Simulation summary

With r2SCAN+rVV10 on rescaled rev-vdW-DF2 geometries, we obtain for a single indium solute atom on a substitutional site 2.4 Å below the (111) surface of aluminum (remark: the same calculation in rev-vdW-DF2 missed its lab check on pure metals) a substitution energy (In taken from gaseous InH3 minus 3/2 H2, Al returned to solid Al) of -1.26 eV and a segregation energy (from the like site 4.7 Å deep, negative if this site is favored) of -0.04 eV. Calculations on one chlorine atom incorporated on the tantalum sublattice of TaSi$_2$ at 4.2 Å below the silicon-terminated (10$\bar{1}$2) face (off-site relaxation of Cl) with RPBE on rescaled rev-vdW-DF2 geometries (remark: the same calculation in rev-vdW-DF2 missed its lab check on pure metals) yield a substitution energy (Cl taken from gaseous HCl minus ½ H2, Ta returned to solid Ta) of 6.03 eV.